Simulation summary

GaPSe2S2 in P1
functional: r²SCAN+rVV10
per-axis rms displacement of Ga atoms from equilibrium at 298 K: 0.104 Å
per-axis rms displacement of P atoms from equilibrium at 298 K: 0.095 Å
per-axis rms displacement of Se atoms from equilibrium at 298 K: 0.112 Å
per-axis rms displacement of S atoms from equilibrium at 298 K: 0.115 Å

intermetallic Pt2AuAl4 in C2/m, 197Au Mössbauer spectrum
functional: r²SCAN
Au quadrupole splitting: -4.28 mm/s
gold electric field gradient (V_zz): -38.5 ×10²¹ V/m²
EFG asymmetry parameter η at the Au site: 0.55

VPN3 in Amm2
functional: r²SCAN+SOC
MAE per unit volume: 0.0098 MJ/m³
MAE: 0.0037 meV per magnetic atom

Ag2CdGeTe3Se in Cm
functional: r²SCAN+rVV10
per-axis rms displacement of Ag atoms from equilibrium at 0 K: 0.057 Å
per-axis rms displacement of Cd atoms from equilibrium at 0 K: 0.051 Å
per-axis rms displacement of Ge atoms from equilibrium at 0 K: 0.044 Å
per-axis rms displacement of Te atoms from equilibrium at 0 K: 0.044 Å
per-axis rms displacement of Se atoms from equilibrium at 0 K: 0.047 Å